First-principles data

At the PBE level, Pd2TeSe3 (P21) shows a mh* (harmonic average over directions) of 1.019 m_0, a polycrystalline shear modulus in the Voigt-Reuss-Hill approximation of 13.30 GPa, a modulus of elasticity (Hill average) of 32.67 GPa, a ν (Hill average) of 0.228 and an isotropic aggregate VP of 2.472 km/s.
According to r2SCAN+rVV10, AlAs2In4P3 (R3m) has a mh* (harmonic average over directions) of 0.160 m_0.
According to r²SCAN, AsGa4In4P7 (Pm) has a mh* (harmonic average over directions) of 0.188 m_0 and an alloy formation enthalpy from the Amm2 parent compounds InGaAs2 and InGaP2 of 0.761 meV atom⁻¹.
According to PBEsol, HfO8Sn2Zr (P-1) has a mh* (harmonic average over directions) of 1.709 m_0 and an alloy formation enthalpy from the C2/m parent compounds HfZr3O8 and HfSn3O8 of 21.59 meV atom⁻¹.
According to rev-vdW-DF2, an atomically thin sheet of germanium monohydride (GeH) (P-3m1) (2 layers) has a mh* (harmonic average over directions) of 0.094 m_0.
At the PW91 level, ordered Ga0.5Al0.5N (P-4m2) shows a mh* (harmonic average over directions) of 0.591 m_0.
According to PBEsol, Ga3AlIn2N6 (P31m) has a mh* (harmonic average over directions) of 0.377 m_0, a polycrystalline shear modulus in the Voigt-Reuss-Hill approximation of 85.45 GPa, a modulus of elasticity (Hill average) of 219.6 GPa, a stiffness matrix element C11 of 293.6 GPa and a stiffness matrix element C12 of 121.0 GPa.
At the GLLB-SC level, Ge4S2SeTe (Pm) shows a mh* (harmonic average over directions) of 0.551 m_0.
At the PBE level, KLa2NaO12Ti4 (Imm2) (remark: doubtful) shows a mh* (harmonic average over directions) of 1.277 m_0.
According to PBE, Ba2O9SrTi3 (P-3m1) (remark: doubtful) has a mh* (harmonic average over directions) of 1.149 m_0.
According to PBE, Cd2Mg2SSe5Zn2 (P3m1) has a mh* (harmonic average over directions) of 0.370 m_0 and an alloy formation enthalpy from the P3m1 parent compounds Mg2Zn4SSe5 and Mg2Cd4SSe5 of 18.77 meV atom⁻¹.
According to PBE, CdPbSSe (R3m) has a mh* (harmonic average over directions) of 0.309 m_0.
According to PBE, NbO8TaY2 (C2) has a mh* (harmonic average over directions) of 1.832 m_0.
According to AM05, an atomically thin sheet of IPZr (P3m1) (1 layer) has a mh* (harmonic average over directions) of 0.336 m_0.
At the LDA level, Sc4AlGaN6 (C2/m) shows a mh* (harmonic average over directions) of 0.433 m_0.
According to LDA, AlInN3Sc (P3m1) (remark: doubtful) has a mh* (harmonic average over directions) of 0.701 m_0.